First-principles data

crystal & symmetry & system & method & remark & electron work function [eV] & lab value \\
\hline
NbMo$_5$ & No. 10 & (100) surface plane, 8.3-Å-thick slab & PBE & - & 3.95 & - \\
Zn & - & (0001) film, about 7 Å thick, with Ag for the outermost Zn & WC & doubtful & 4.78 & - \\
CdIn3 & P63/mmc & (0001) surface, 5.4 Å film & PBE & - & 3.97 & - \\
Li2BaGa2 & I4/mmm & (100) surface, 7.4 Å film & PBEsol & - & 3.29 & - \\
WTiTe4 & - & sheet & WC & - & 5.01 & - \\
tin(IV) sulfide & - & Br incorporated on the S sublattice (Br$_{\mathrm{S}}$) in a sheet, 1/24 substitution & r2SCAN & doubtful: the cell isn't fully relaxed & 5.19 & - \\
PbSi$_4$Ge$_5$ & No. 119 & (100) surface plane, 6.1-Å-thick slab & AM05 & doubtful: the cells may differ in a second way, such as a distortion that only some of them made, so their differences needn't come from the stated change & 4.22 & - \\
NbPSe & No. 71 & (001) surface plane, 12.4-Å-thick slab & PBEsol & - & 4.94 & - \\
LaAuAl$_3$ & No. 107 & (100) surface plane, 4.4-Å-thick slab & PBEsol & - & 4.16 & - \\
LiMoC2 & R-3m & (11-20) surface, 4.6 Å film & LDA & - & 5.02 & - \\
ScInN$_2$ & No. 12 & (010) surface plane, 4.9-Å-thick slab & PBE & - & 4.07 & - \\
HfMoS$_4$ & No. 6 & nanosheet, 1-layer-thick film & PBE+D3(BJ) & - & 6.14 & - \\
YTaC$_2$ & No. 166 & (11$\bar{2}$0) surface plane, 9.7-Å-thick slab & r2SCAN & - & 3.03 & - \\
MoPt & - & (100)-oriented film, film thickness ca. 11 Å, {0001} surface in the underlying hexagonal setting & BLYP & - & 4.47 & - \\
Cd$_2$SSe & No. 123 & (110) surface plane, 13.8-Å-thick slab & LDA & - & 5.22 & - \\
WGeSi & No. 107 & (100) surface plane, 8.1-Å-thick slab & PBE & - & 4.83 & - \\
Sn$_4$As$_3$ & No. 166 & (10$\bar{1}$1) surface plane, 10.6-Å-thick slab & PBE+D3(BJ) & - & 4.30 & - \\
Au3Ag & C2/m & (010) surface, 5.7 Å film & PW91 & - & 4.50 & - \\
Sb$_2$STe$_2$ & - & neutral missing Sb atom (V$_{\mathrm{Sb}}$) (6-fold site) in a sheet, 35-atom simulation cell & PBE & doubtful & 5.62 & - \\
MoFe & Cmme & (010) surface, 8.3 Å film & PBEsol & - & 4.68 & - \\
Zr$_2$CSe & No. 166 & (11$\bar{2}$0) surface plane, 3.5-Å-thick slab & PBEsol & - & 3.36 & - \\
Ga$_3$Al$_2$PSb$_4$ & No. 44 & (100) surface plane, 6.4-Å-thick slab & PBEsol & - & 4.67 & - \\
IrCuAl$_2$ & No. 186 & (10$\bar{1}$0) surface plane, 10.8-Å-thick slab & revPBE & - & 3.71 & - \\
rock-salt HfC & Fm-3m & (001) surface, 9.2 Å film & PBEsol & - & 4.04 & HfC (Fm-3m): work function = 3.47 eV (298 K) \\
Sc$_2$In$_2$AlN$_5$ & No. 12 & (100) surface plane, 4.6-Å-thick slab & PBEsol & - & 4.99 & - \\
BiNbC2 & R3m & sheet, 2 layers & vdW-DF & doubtful: the k-points may have missed a band edge, or a crossing of bands & 5.68 & - \\
copper(II) oxide & - & (101)-oriented film, thickness of about 8 Å, with substitution of the outermost O by Se & AM05 & - & 4.97 & - \\
Ru2GeSi & P21 & (001) surface, 4.8 Å film & LDA & - & 4.93 & - \\
diiron arsenide & No. 129 & (100) surface plane, 7.1-Å-thick slab & PBEsol & - & 4.63 & - \\
Nb$_2$Mo$_3$ & No. 139 & (110) surface plane, 9.0-Å-thick slab & rev-vdW-DF2 & - & 4.65 & - \\
NbSn$_2$Se$_6$ & - & nanosheet & PBE+rVV10L & - & 5.44 & - \\
cobalt & - & (0001)-oriented film, thickness of about 14 Å, with substitution of the outermost Co by Fe & PBE & - & 4.91 & - \\